Calculated properties

Crystal; Space group; Case; Theory; Result
Ca5Ir3O12; P-62m; lithium substituting for calcium (6-fold site), 1 of 10 replaced; PBEsol; density of states within about 0.4 eV of the Fermi energy 0.576 states/eV per atom
ordered Hf0.5Ti0.5TaSi; Pmc21; -; BEEF-vdW; "density of states within about 0.4 eV of the Fermi energy 0.577 states/eV per atom; TaTiSi–HfTaSi mixing energy (P4/mbm endmembers as reference) 2.588 meV/atom"